First-principles data

SrCaCuO2F2 (Cmcm) by PBEsol+DMFT -> largest instantaneous moment of a d shell 0.816 μB
Rb3RhO4 (I4/mmm), [100] axis strained by -3%, remaining dimensions unchanged by PBEsol+DMFT -> largest instantaneous moment of a d shell 1.501 μB
Mn5C3 (I4/mcm), using the Mn5B3 cell parameters by PBEsol+DMFT -> largest instantaneous moment of a d shell 2.374 μB, mass enhancement of the quasiparticles 2.779